PBEsol ΔSCF on r2SCAN+rVV10 geometries predicts that an O atom (in C4H12NO3Si; bonded to 2 O) of the adsorbed product of the step O-SiMe2(NMe2)* + O3 → O-SiMe(NMe2)(OOOMe)* (earlier: SiMe2(NMe2)2 binds at O-H and loses NMe2 as HNMe2) on low-cristobalite SiO2 (101) facet terminated by single silanols at 4.9/nm² (adsorbed at an areal density of 0.61/nm²) (remark: its lab check passed, but had no case like this; the product may have lower forms; less sure, as electrons probably drifted into a level that the hole pulls down) has an O 1s binding energy (referenced to the vacuum level of the adsorbate-free surface, calibrated to one measured line) of 539.98 eV and an O 1s CLS relative to the substrate component of 2.04 eV.